Computed values

[r2SCAN + harmonic transition-state theory] a Si dangling bond (backed by two Ge and one O) near the interface of HfO2/SiO2 on Si0.75Ge0.25(001) strained to Si, 0.4 Å into the Si0.75Ge0.25 from interface 4, the lower (001) face of Si0.75Ge0.25 against SiO2, total charge -1, reaction: Si-H → bare Si + H in a nearby bond (remark: one path at one site in one model; the bonds that change differ from those named; only H's modes are counted; no tunnelling; the same calculation in HSE06 missed its lab check): kinetic isotope effect on the reverse rate, hydrogen over deuterium (at 125 °C) = 2.7, kinetic isotope effect on the reverse rate, hydrogen over deuterium (at 400 °C) = 1.9
[r2SCAN + harmonic transition-state theory] near-interface O vacancy in a-Al2O3/β-Ga2O3(-201), 1.1 Å into the β-Ga2O3 from interface 1, total charge +2, reaction: H in the O vacancy + H on a nearby anion → the vacancy + H2 (remark: one path at one site in one model; only H's modes are counted, with one too many at the saddle; no tunnelling; not checked against measurements): kinetic isotope effect on the reverse rate, hydrogen over deuterium (at 125 °C) = 1.4, kinetic isotope effect on the reverse rate, hydrogen over deuterium (at 400 °C) = 1.3
[r2SCAN + harmonic transition-state theory] regular Al–O linkage near the interface of an amorphous Al2O3 film on a bixbyite In2O3(001) surface, 2.0 Å into the amorphous Al2O3 from interface 2, total charge 0, reaction: Al-O + H2 → Al-H + H-O (remark: one path at one site in one model; may include a change elsewhere in the stack; an end point may not be fully relaxed; only H's modes are counted, with one too many at the saddle; no tunnelling; not checked against measurements): kinetic isotope effect on the reverse rate, hydrogen over deuterium (at 125 °C) = 2.4, kinetic isotope effect on the reverse rate, hydrogen over deuterium (at 400 °C) = 1.6
[r2SCAN + harmonic transition-state theory] near-interface dangling-bond defect on a Si atom bonded to three O atoms, in SiO2 on (001) silicon (model 2), 2.6 Å into the amorphous SiO2 from interface 1, total charge 0, reaction: Si• + H2 → Si-H + H (remark: one path at one site in one model; the products have a lower arrangement; only H's modes are counted; no tunnelling; the same calculation in HSE06 missed its lab check): kinetic isotope effect on the reverse rate, hydrogen over deuterium (at 125 °C) = 1.9, kinetic isotope effect on the reverse rate, hydrogen over deuterium (at 400 °C) = 1.6
[r2SCAN + harmonic transition-state theory] oxygen vacancy near the Al2SiO5/GaN(0001) interface, 5.0 Å into the amorphous Al2SiO5 from interface 1, the Ga face, (0001), of GaN against Al2SiO5, total charge +1, reaction: H in the O vacancy → the vacancy + H on a nearby anion (remark: one path at one site in one model; the products have a lower arrangement; only H's modes are counted, with one too many at the saddle; no tunnelling; not checked against measurements): kinetic isotope effect on the reverse rate, hydrogen over deuterium (at 125 °C) = 1.3, kinetic isotope effect on the reverse rate, hydrogen over deuterium (at 400 °C) = 1.2
[r2SCAN + harmonic transition-state theory] N dangling bond with three Ga back bonds close to the interface of Al2O3 on (0001) GaN, 1.0 Å into the GaN from interface 2, the N face, (000-1), of GaN against Al2O3, total charge +1, reaction: among the atoms of N-H + H on an anion, a step that breaks N-H, O-H, Al-O, Al-O and Al-O and forms N-H, O-Al and O-H (remark: one path at one site in one model; a more direct path may be much lower; more than one step, with one saddle converged; only H's modes are counted; no tunnelling; not checked against measurements): kinetic isotope effect on the reverse rate, hydrogen over deuterium (at 125 °C) = 3.9, kinetic isotope effect on the reverse rate, hydrogen over deuterium (at 400 °C) = 2.3
[r2SCAN + harmonic transition-state theory] an O vacancy near the interface of amorphous Al2O3 on amorphous InGaZn4O7, 6.4 Å into the amorphous InGaZn4O7 from interface 1, total charge +1, reaction: H in the O vacancy → the vacancy + H on a nearby anion (remark: one path at one site in one model; the products have a lower arrangement; only H's modes are counted; no tunnelling; not checked against measurements): kinetic isotope effect on the reverse rate, hydrogen over deuterium (at 125 °C) = 5.2, kinetic isotope effect on the reverse rate, hydrogen over deuterium (at 400 °C) = 2.8
[r2SCAN + harmonic transition-state theory] regular network O atom close to the interface of amorphous SiO2 on amorphous InGaZnO4, 3.3 Å into the amorphous InGaZnO4 from interface 1, total charge +1, reaction: O-H → H on another O, sought towards the channel's middle (remark: one path at one site in one model; the products have a lower arrangement; only H's modes are counted; no tunnelling; not checked against measurements): kinetic isotope effect on the reverse rate, hydrogen over deuterium (at 125 °C) = 3.8, kinetic isotope effect on the reverse rate, hydrogen over deuterium (at 400 °C) = 2.4
[r2SCAN + harmonic transition-state theory] Si4O5N2 on (001)-oriented Si, Si dangling bond (backed by three Si, a model of the Pb1 centre) near the interface, 1.0 Å into the Si from interface 2, total charge +1, reaction: Si-H → bare Si + H in a nearby bond (remark: one path at one site in one model; the products have a lower arrangement; only H's modes are counted; no tunnelling; the same calculation in HSE06 missed its lab check): kinetic isotope effect on the reverse rate, hydrogen over deuterium (at 125 °C) = 2.2, kinetic isotope effect on the reverse rate, hydrogen over deuterium (at 400 °C) = 1.7
[r2SCAN + harmonic transition-state theory] Ge dangling bond back-bonded to three Ge atoms near the GeO2/Ge(001) interface, 1.5 Å into the Ge from interface 2, total charge 0, reaction: Ge• + HF → Ge-F + H (remark: one path at one site in one model; the released atom ends up bonded, not free; more than one step, with one saddle converged; only H's modes are counted, with one too many at the saddle; no tunnelling; not checked against measurements): kinetic isotope effect on the reverse rate, hydrogen over deuterium (at 125 °C) = 0.8, kinetic isotope effect on the reverse rate, hydrogen over deuterium (at 400 °C) = 0.9
[r2SCAN + harmonic transition-state theory] regular silicon-silicon bond near the interface of SiO2 on Si0.5Ge0.5(001) biaxially strained to match silicon, 1.6 Å into the Si0.5Ge0.5 from interface 1, total charge 0, reaction: Si-Si + HF → Si-F + H-Si (remark: one path at one site in one model; the products have a lower arrangement; only H's modes are counted; no tunnelling; not checked against measurements): kinetic isotope effect on the reverse rate, hydrogen over deuterium (at 125 °C) = 2.4, kinetic isotope effect on the reverse rate, hydrogen over deuterium (at 400 °C) = 1.8
[r2SCAN + harmonic transition-state theory] near-interface V_N, Si3N4 on the polar faces of GaN, 6.0 Å into the GaN from interface 2, the N face, (000-1), of GaN against Si3N4, total charge +2, reaction: H in the N vacancy → the vacancy + H on a nearby anion (remark: one path at one site in one model; the products have a lower arrangement; only H's modes are counted; no tunnelling; not checked against measurements): kinetic isotope effect on the reverse rate, hydrogen over deuterium (at 125 °C) = 3.9, kinetic isotope effect on the reverse rate, hydrogen over deuterium (at 400 °C) = 2.4
[r2SCAN + harmonic transition-state theory] Ga DB (As_2O back-bonded) near Al2O3/GaAs(001) with Ga termination, 0.8 Å into the GaAs from interface 1, the upper cation-terminated (001) face of GaAs against Al2O3, total charge 0, reaction: Ga• + HF → Ga-F + H (remark: one path at one site in one model; the released atom ends up bonded, not free; only H's modes are counted, with one too many at the saddle; no tunnelling; not checked against measurements): kinetic isotope effect on the reverse rate, hydrogen over deuterium (at 125 °C) = 1.7, kinetic isotope effect on the reverse rate, hydrogen over deuterium (at 400 °C) = 1.3
[r2SCAN + harmonic transition-state theory] vacant O site near the interface of (001)-oriented monoclinic HfO2 on amorphous SiO2, 6.0 Å into the amorphous SiO2 from interface 1, total charge 0, reaction: Si-Si + H2 → Si-H + H-Si (remark: one path at one site in one model; an end point may not be fully relaxed; only H's modes are counted; no tunnelling; not checked against measurements): kinetic isotope effect on the reverse rate, hydrogen over deuterium (at 125 °C) = 2.6, kinetic isotope effect on the reverse rate, hydrogen over deuterium (at 400 °C) = 1.9
[r2SCAN + harmonic transition-state theory] an N dangling bond (backed by three Ga) near the interface of SiO2 on the polar faces of GaN, 0.8 Å into the GaN from interface 2, the N face, (000-1), of GaN against SiO2, total charge 0, reaction: N• + H2 → N-H + H (remark: one path at one site in one model; only H's modes are counted; no tunnelling; not checked against measurements): kinetic isotope effect on the reverse rate, hydrogen over deuterium (at 125 °C) = 1.6, kinetic isotope effect on the reverse rate, hydrogen over deuterium (at 400 °C) = 1.5
[r2SCAN + harmonic transition-state theory] N dangling bond (backed by two Si) near the interface of nitrided SiO2 on Si0.75Ge0.25(110) strained to Si, 0.3 Å into the amorphous SiO2 from interface 2, total charge +1, reaction: N-H → bare N + H in a nearby bond (remark: one path at one site in one model; the atom ends bonded to another, not bare; the bonds that change differ from those named; a carrier stays in the bands, so the reacting atoms have another charge; only H's modes are counted; no tunnelling; not checked against measurements): kinetic isotope effect on the reverse rate, hydrogen over deuterium (at 125 °C) = 2.1, kinetic isotope effect on the reverse rate, hydrogen over deuterium (at 400 °C) = 1.7
[r2SCAN+rVV10 + harmonic transition-state theory] O vacancy near the interface of amorphous HfO2 on monolayer WS2, 2.1 Å into the amorphous HfO2 from interface 1, total charge +1, reaction: H in the O vacancy → the vacancy + H on a nearby anion (remark: one path at one site in one model; the products have a lower arrangement; only H's modes are counted; no tunnelling; not checked against measurements): kinetic isotope effect on the reverse rate, hydrogen over deuterium (at 125 °C) = 4.4, kinetic isotope effect on the reverse rate, hydrogen over deuterium (at 400 °C) = 2.6
[r2SCAN + harmonic transition-state theory] near-interface As dangling bond back-bonded to one Al, one Ga and one In in Al2O3/As-terminated In0.5Ga0.5As(001), 1.0 Å into the In0.5Ga0.5As from interface 2, the lower As-terminated (001) face of In0.5Ga0.5As against Al2O3, total charge +1, reaction: As-H + H on an anion → bare As + H2 (remark: one path at one site in one model; the bonds that change differ from those named; an end point may not be fully relaxed; more than one step, with one saddle converged; only H's modes are counted, with one too many at the saddle; no tunnelling; not checked against measurements): kinetic isotope effect on the reverse rate, hydrogen over deuterium (at 125 °C) = 1.0, kinetic isotope effect on the reverse rate, hydrogen over deuterium (at 400 °C) = 1.0
[r2SCAN + harmonic transition-state theory] near-interface dangling-bond defect on a C atom bonded to three Si atoms, in SiO2 on the polar (0001)/(000-1) surfaces of 4H-SiC, 0.8 Å into the 4H-SiC from interface 2, the C face, (000-1), of 4H-SiC against SiO2, total charge 0, reaction: C• + H2 → C-H + H (remark: one path at one site in one model; the products have a lower arrangement; only H's modes are counted; no tunnelling; the same calculation in HSE06 missed its lab check): kinetic isotope effect on the reverse rate, hydrogen over deuterium (at 125 °C) = 2.1, kinetic isotope effect on the reverse rate, hydrogen over deuterium (at 400 °C) = 1.7
[r2SCAN + harmonic transition-state theory] V_O defect in the interface region of a-Al2O3 on a-InGaZnO4, 1.4 Å into the amorphous Al2O3 from interface 2, total charge +1, reaction: H in the O vacancy → the vacancy + H on a nearby anion (remark: one path at one site in one model; the products have a lower arrangement; only H's modes are counted; no tunnelling; not checked against measurements): kinetic isotope effect on the reverse rate, hydrogen over deuterium (at 125 °C) = 5.4, kinetic isotope effect on the reverse rate, hydrogen over deuterium (at 400 °C) = 2.8
[r2SCAN + harmonic transition-state theory] nitrogen vacancy near the Si2N2O/Si(001) interface, 4.3 Å into the amorphous Si2N2O from interface 1, total charge +1, reaction: among the atoms of the N vacancy + H2, a step that breaks Si-Si and H-H and forms N-Si, Si-H, Si-H and Si-H (remark: one path at one site in one model; a more direct path may be much lower; the H2 is bound to the site; only H's modes are counted, with one too many at the saddle; no tunnelling; not checked against measurements): kinetic isotope effect on the reverse rate, hydrogen over deuterium (at 125 °C) = 1.6, kinetic isotope effect on the reverse rate, hydrogen over deuterium (at 400 °C) = 1.2